Calculated properties

Calculations on NbPd4In (space group C2/m) with r2SCAN meta-GGA yield a unscreened plasma energy of free electrons of 4.47 eV, a least unscreened plasma energy over polarisations of 3.59 eV, a sunlight absorbed by an opaque piece of 40 %, a daylight through a 10 nm film of 18 %, a width of hyperbolic range of 0.00 eV and a mean interband ε2 from 800 to 2500 nm of 36.
Calculations on Ca2MgZn2 (space group Cmmm) with r2SCAN meta-GGA yield a unscreened plasma energy of free electrons of 5.06 eV, a least unscreened plasma energy over polarisations of 3.74 eV, a lowest plasmon of 10.79 eV, a plasmonic quality −ε1/ε2 at 633 nm of 0.99, a sunlight absorbed by an opaque piece of 25 % and a daylight through a 10 nm film of 42 %.
With r2SCAN meta-GGA, we obtain for Hf4In5Al (space group P4/m) a unscreened plasma energy of free electrons of 3.71 eV, a least unscreened plasma energy over polarisations of 3.09 eV, a lowest plasmon of 13.78 eV, a sunlight absorbed by an opaque piece of 45 %, a daylight through a 10 nm film of 21 % and a width of hyperbolic range of 0.00 eV.
With r2SCAN meta-GGA, we obtain for Sc2MnSi (space group Amm2) a unscreened plasma energy of free electrons of 3.20 eV, a least unscreened plasma energy over polarisations of 1.56 eV, a lowest plasmon of 14.97 eV, a sunlight absorbed by an opaque piece of 46 %, a daylight through a 10 nm film of 25 % and a width of hyperbolic range of 0.08 eV.
Calculations on NiCu6Au (space group P4/mmm) with r2SCAN meta-GGA yield a unscreened plasma energy of free electrons of 6.14 eV, a least unscreened plasma energy over polarisations of 6.07 eV, a plasmonic quality −ε1/ε2 at 633 nm of 0.83, a sunlight absorbed by an opaque piece of 27 %, a daylight through a 10 nm film of 29 % and a width of hyperbolic range of 0.00 eV.
With r2SCAN meta-GGA, we obtain for KMo3Se3 (space group P63/m) a unscreened plasma energy of free electrons of 1.74 eV, a least unscreened plasma energy over polarisations of 0.04 eV, a lowest plasmon of 0.79 eV, an interband onset of 1.94 eV, a width of clear window above plasmon of 1.14 eV and a sunlight absorbed by an opaque piece of 65 %.
Calculations on TiBe3 (space group R-3m) with r2SCAN meta-GGA yield a unscreened plasma energy of free electrons of 3.57 eV, a least unscreened plasma energy over polarisations of 3.48 eV, a lowest plasmon of 18.76 eV, a sunlight absorbed by an opaque piece of 44 %, a daylight through a 10 nm film of 25 % and a width of hyperbolic range of 0.00 eV.
With r2SCAN meta-GGA, we obtain for CaAuZn11 (space group C2/m) a unscreened plasma energy of free electrons of 6.10 eV, a least unscreened plasma energy over polarisations of 5.42 eV, a lowest plasmon of 11.61 eV, a plasmonic quality −ε1/ε2 at 633 nm of 0.65, a sunlight absorbed by an opaque piece of 24 % and a daylight through a 10 nm film of 17 %.
Calculations on Y5Ru2Te2 (space group Cmce) with r2SCAN+rVV10 yield a unscreened plasma energy of free electrons of 2.03 eV, a least unscreened plasma energy over polarisations of 0.87 eV, a lowest plasmon of 14.53 eV, a sunlight absorbed by an opaque piece of 52 %, a daylight through a 10 nm film of 28 % and a width of hyperbolic range of 0.00 eV.
Calculations on ordered Mg2Ga0.5Al0.5 (space group Amm2) with r2SCAN meta-GGA yield a unscreened plasma energy of free electrons of 7.70 eV, a least unscreened plasma energy over polarisations of 7.46 eV, a lowest plasmon of 12.51 eV, a plasmonic quality −ε1/ε2 at 633 nm of 1.6, a sunlight absorbed by an opaque piece of 16 % and a daylight through a 10 nm film of 14 %.
With r2SCAN meta-GGA, we obtain for Y2PtGa8 (space group P4/mmm) a unscreened plasma energy of free electrons of 5.34 eV, a least unscreened plasma energy over polarisations of 3.71 eV, a lowest plasmon of 14.17 eV, a plasmonic quality −ε1/ε2 at 633 nm of 0.30, a sunlight absorbed by an opaque piece of 32 % and a daylight through a 10 nm film of 17 %.
Calculations on PdCuZn2 (space group Fm-3m) with r2SCAN meta-GGA yield a unscreened plasma energy of free electrons of 9.16 eV, a lowest plasmon of 13.04 eV, a plasmonic quality −ε1/ε2 at 633 nm of 9.0, a sunlight absorbed by an opaque piece of 16 %, a daylight through a 10 nm film of 64 % and a mean interband ε2 from 800 to 2500 nm of 2.2.
With r2SCAN meta-GGA, we obtain for Ca2Rh3PtSi4 (space group P-4m2) a unscreened plasma energy of free electrons of 4.14 eV, a least unscreened plasma energy over polarisations of 2.95 eV, a lowest plasmon of 17.79 eV, a plasmonic quality −ε1/ε2 at 633 nm of 0.90, a sunlight absorbed by an opaque piece of 36 % and a daylight through a 10 nm film of 41 %.
Calculations on NbTe2 (niobium ditelluride) (space group P63/mmc) with r2SCAN+rVV10 yield a unscreened plasma energy of free electrons of 1.50 eV, a least unscreened plasma energy over polarisations of 1.04 eV, a lowest plasmon of 6.93 eV, a sunlight absorbed by an opaque piece of 63 %, a daylight through a 10 nm film of 37 % and a width of hyperbolic range of 0.00 eV.
With r2SCAN meta-GGA, we obtain for BaCuSn4 (space group Cmcm) a unscreened plasma energy of free electrons of 4.71 eV, a least unscreened plasma energy over polarisations of 4.51 eV, a lowest plasmon of 12.07 eV, a plasmonic quality −ε1/ε2 at 633 nm of 0.75, a sunlight absorbed by an opaque piece of 27 % and a daylight through a 10 nm film of 22 %.
Calculations on LaMg3 (space group P63/mmc) with r2SCAN meta-GGA yield a unscreened plasma energy of free electrons of 2.53 eV, a least unscreened plasma energy over polarisations of 2.36 eV, a lowest plasmon of 10.73 eV, a plasmonic quality −ε1/ε2 at 633 nm of 0.45, a sunlight absorbed by an opaque piece of 38 % and a daylight through a 10 nm film of 27 %.